Cu3Co4 (I4/mmm, No. 139), -3% uniaxial strain along [100] by DFT (r2SCAN) → electronic DOS in a window of about ±0.2 eV centered on the Fermi energy 0.644 states/eV per atom, spin polarisation in the vicinity of the Fermi level -60.44 %, largest local spin magnetic moment μ_spin 1.793 μ_B
FeV3Nb2 (R-3m, No. 166), +0.8% biaxial strain in the (0001) plane by DFT (r2SCAN) → electronic DOS in a window of about ±0.2 eV centered on the Fermi energy 0.818 states/eV per atom, energy difference ΔE with respect to the unstrained lattice 1.314 meV atom⁻¹, mean in-plane normal stress in the tension-positive convention 2.039 GPa
AsSb (Fm-3m, No. 225) by vdW-DF3-opt1 (remark: doubtful: the k-mesh, or the interpolation on it, may be too coarse) → electronic DOS in a window of about ±0.2 eV centered on the Fermi energy 0.301 states/eV per atom, mean Fermi velocity ⟨v_F⟩ 7.279 10⁵ m/s
Pt2YGe2 (P4/nmm, No. 129) by DFT-PBEsol → electronic DOS in a window of about ±0.2 eV centered on the Fermi energy 0.550 states/eV per atom
D0a Pt3Nb, +1% biaxial strain in the (001) plane by MS-PBEl → electronic DOS in a window of about ±0.2 eV centered on the Fermi energy 0.602 states/eV per atom
InAgS2 (R-3m, No. 166), at 16 GPa by WC → electronic DOS in a window of about ±0.2 eV centered on the Fermi energy 0.148 states/eV per atom
ZnPd3Mg4 (R-3m, No. 166) by hybrid DFT (HSE06) → electronic DOS in a window of about ±0.2 eV centered on the Fermi energy 0.287 states/eV per atom, Voigt–Reuss–Hill shear modulus 32.63 GPa, Hill-averaged Young's modulus 86.66 GPa, C11 146.0 GPa, C12 61.01 GPa, C13 45.23 GPa
SnS3 (P4/nmm, No. 129) by DFT-PBEsol → electronic DOS in a window of about ±0.2 eV centered on the Fermi energy 0.246 states/eV per atom, C11 142.9 GPa, C12 80.53 GPa, C13 22.36 GPa, C33 41.54 GPa, C44 -1.34 GPa
V4Re (I4/m), on the lattice of Ta4Re by DFT-PBEsol → electronic DOS in a window of about ±0.2 eV centered on the Fermi energy 1.490 states/eV per atom
purple plague (Al2Au) (Fm-3m, No. 225) by HSE12 → electronic DOS in a window of about ±0.2 eV centered on the Fermi energy 0.246 states/eV per atom, mean Fermi velocity ⟨v_F⟩ 13.52 10⁵ m/s
ZrTiGeSi3 (C2), +3.6% uniaxial strain along [001], other dimensions held by DFT (LDA) → electronic DOS in a window of about ±0.2 eV centered on the Fermi energy 0.370 states/eV per atom, energy difference ΔE with respect to the unstrained lattice 19.49 meV atom⁻¹, σ_uniaxial (tensile > 0) 10.87 GPa
NbMo (Cmmm) by PBEsol+SOC → electronic DOS in a window of about ±0.2 eV centered on the Fermi energy 0.628 states/eV per atom, mean Fermi velocity ⟨v_F⟩ 7.484 10⁵ m/s
CoFe4Mn3 (P2/m, No. 10) by DFT-PBEsol → electronic DOS in a window of about ±0.2 eV centered on the Fermi energy 1.408 states/eV per atom, spin polarisation in the vicinity of the Fermi level 33.43 %, largest local spin magnetic moment μ_spin 2.199 μ_B
Ni4Co2FeMn (Pmm2, No. 25) by revTPSS → electronic DOS in a window of about ±0.2 eV centered on the Fermi energy 0.797 states/eV per atom, spin polarisation in the vicinity of the Fermi level -38.92 %, largest local spin magnetic moment μ_spin 3.284 μ_B
Ni3CoSiGe (P-6m2, No. 187) by hybrid DFT (HSE06) → electronic DOS in a window of about ±0.2 eV centered on the Fermi energy 0.364 states/eV per atom
CoFeTi2 (P4/mmm, No. 123), on the lattice of Ti2FeIr by mBEEF (remark: doubtful) → electronic DOS in a window of about ±0.2 eV centered on the Fermi energy 0.470 states/eV per atom, mean Fermi velocity ⟨v_F⟩ 4.619 10⁵ m/s, spin polarisation in the vicinity of the Fermi level 44.59 %, largest local spin magnetic moment μ_spin 1.515 μ_B
V7Rh (I4/mmm), -1% biaxial strain in the (001) plane by DFT-PBEsol (remark: doubtful: the average over energy may be far from the value at the Fermi level itself, and can even change the other way) → electronic DOS in a window of about ±0.2 eV centered on the Fermi energy 0.840 states/eV per atom
Ni3Mg2Ba (P4/mmm, No. 123) by AM05 → electronic DOS in a window of about ±0.2 eV centered on the Fermi energy 0.782 states/eV per atom
Ag3Pd3Sn2 (R3m), +6.75% shear strain between [0001] and [1-100] by DFT (r2SCAN) → electronic DOS in a window of about ±0.2 eV centered on the Fermi energy 0.307 states/eV per atom, energy difference ΔE with respect to the unstrained lattice 5.242 meV atom⁻¹, shear stress 1.456 GPa
IrLi2Br2Cl4 (P-1, No. 2), +2% biaxial strain in the (001) plane by DFT (LDA) → electronic DOS in a window of about ±0.2 eV centered on the Fermi energy 0.745 states/eV per atom
Hf5Te4 (I4/m, No. 87), +1% biaxial strain in the (001) plane by BLYP → electronic DOS in a window of about ±0.2 eV centered on the Fermi energy 0.559 states/eV per atom
In2Au4SbAs (I4/mmm) by DFT (r2SCAN) (remark: doubtful) → electronic DOS in a window of about ±0.2 eV centered on the Fermi energy 0.428 states/eV per atom
CuAg2SbTe4 (I-4, No. 82) by DFT (r2SCAN) → electronic DOS in a window of about ±0.2 eV centered on the Fermi energy 0.161 states/eV per atom
GaFeTi (I4mm, No. 107), on the lattice of VFeGa by BLYP → electronic DOS in a window of about ±0.2 eV centered on the Fermi energy 1.037 states/eV per atom, mean Fermi velocity ⟨v_F⟩ 2.005 10⁵ m/s